Calculated properties

CaAg2C2O6 in No. 147
functional: r²SCAN+rVV10
electron effective mass: 0.64 m0

W7Co6 in R-3m, +1.2% biaxial strain in the (10-10) plane
functional: HSEsol
calculated bandgap: 0.00 eV

gadolinium scandium zinc nitride GdSc2ZnN in No. 123, at 7.5 GPa
functional: DFT-PBEsol
calculated bandgap: 0.00 eV

NaZr2Cl6 in P-31m
functional: SCAN
N(E) within ~0.2 eV of EF: 0.965 states/eV per atom

Sc2S3 (discandium trisulfide) in No. 70, at 1.5 GPa
functional: PET-OMat-S (machine-learned potential)
V/N: 21.0 Å³/atom

Hg2Mn3Se4Te in Imm2
functional: MACE-MPA-0 (machine-learned potential)
minimum optical phonon frequency ω_min at the Γ point (imaginary modes negative): 20.08 cm^-1

CdO (cadmium monoxide) in No. 131
functional: r²SCAN+rVV10
N(E) within ~0.2 eV of EF: 0.091 states/eV per atom

Ga2Al2NAs3 in No. 115, +2.25% biaxial (001) strain at constant perpendicular cell length
functional: DFT-HSE06
calculated direct gap Eg,dir: 1.173 eV
median of the energy distribution of optical transitions: 5.074 eV